- ZrRu (100) contact on CaS (100): r2SCAN+rVV10 with HSE06 band edges (remark: this method failed a lab check: a barrier's change between two metals on one substrate) E_c − E_F at the interface 0.752 eV, E_F − E_v at the interface 2.64 eV